DFT results

Calculations on NbRu2Cu in P4/mmm with GGA-PBEsol yield a volume per atom of 13.7 A^3/atom.
Calculations on Mg3IrO6 in R-3 with OFR2 yield a DOS within ~0.4 eV of EF of 0.621 states/eV per atom.
Calculations on Cr3Au7 in C2/m with HSE (remark: not the ground state) yield a net magnetic moment μ of 1.35 μ_B/atom.
Calculations on Al5AsSe4 in Immm with r²SCAN yield a volume per atom of 19.6 A^3/atom.
With r²SCAN, we obtain for Rh5Zn4Al in P4/mmm a volume per atom of 13.3 A^3/atom.
Calculations on CuIr7 in Fm-3m with GGA-PBEsol yield a volume per atom of 13.8 A^3/atom.
Calculations on TiZrVTe6 in Cm (-0.8% biaxial strain in the (001) plane) with rVV10 yield a net magnetic moment μ of 0.18 μ_B/atom.
With GGA-PBEsol, we obtain for CaRhO6Br in P312 (on the lattice of SrRhO6Br) a Debye temperature from elastic constants of 424.4 K.
With GGA-PBEsol, we obtain for WCo2 in C2/m an incompressibility of 305 GPa.
With r²SCAN, we obtain for La4Ti3O12 in R-3 (+3.6% shear strain between [11-20] and [1-100]) a ⟨dNN⟩ of 2.019 Å, a shortest La–neighbor distance in the first coordination shell of 2.408 Å and a longest La bond length in the first coordination shell of 2.850 Å.
Calculations on TiPt5P in P4/mmm (+3% biaxial strain in the (001) plane) with DFT-LDA yield a DOS within ~0.2 eV of EF of 0.698 states/eV per atom.
Calculations on Nb3W5 in Im-3m (-3.6% biaxial strain in the (001) plane) with PET-OMat-S (machine-learned potential) yield a volume per atom of 16.2 A^3/atom.
With MS-B86bl, we obtain for Sc2SnS4 in Cmcm (remark: doubtful: it includes the strain energy of another functional's geometry) a formation energy of -1.45 eV per atom.
With r²SCAN, we obtain for Sr3Sc4O9 in R3 a calculated minimum direct energy gap of 4.349 eV.
Calculations on Ca2PdAu3In2 in P3m1 (at 1 GPa) with DFT-LDA yield a DOS within ~0.2 eV of EF of 0.461 states/eV per atom.
With r²SCAN, we obtain for Ti2FeN in P63/mmc a DOS within ~0.2 eV of EF of 0.542 states/eV per atom, a spin polarization around the Fermi energy of 0.57 % and a maximum site-projected spin moment of 2.322 μB.
With r²SCAN, we obtain for LaTaN2O in Fmmm (+1.5% uniaxial strain along [100]) an a-axis lattice constant of 8.035 Å, a unit cell dimension b of 8.005 Å, a c lattice constant of 8.250 Å, a ρ of 9.110 g/cc, a ⟨dNN⟩ of 2.156 Å and a shortest O–neighbor distance in the first coordination shell of 2.065 Å.
With GGA-PBEsol, we obtain for Zr2MnIr2CoAl2 in P-4m2 (remark: doubtful) a DOS within ~0.2 eV of EF of 0.433 states/eV per atom and a maximum site-projected spin moment of 0.774 μB.
Calculations on YCoRuGe2 in I-4m2 with r²SCAN yield a volume per atom of 16.6 A^3/atom.
Calculations on Co3Ni in I4/mmm with PET-OMat-S (machine-learned potential) yield a minimum optical phonon frequency ω_min at the Γ point (imaginary modes negative) of 154.9 cm⁻¹.
With rev-vdW-DF2, we obtain for FeRhPtAu5 in Pmm2 a DOS within ~0.2 eV of EF of 0.665 states/eV per atom, a spin polarization around the Fermi energy of -40.57 % and a maximum site-projected spin moment of 3.140 μB.
With r²SCAN, we obtain for MoNi3 in P63/mmc a formation energy of 0.01 eV per atom.
Calculations on MnFe4PdPt2 in Pmmm (on the lattice of MnFe4PdNi2) with r²SCAN yield a DOS within ~0.2 eV of EF of 0.558 states/eV per atom, a spin polarization around the Fermi energy of -49.43 % and a maximum site-projected spin moment of 3.528 μB.
Calculations on PbZn2SnS4 in Pmmm with revTPSS yield a DOS within ~0.2 eV of EF of 0.199 states/eV per atom.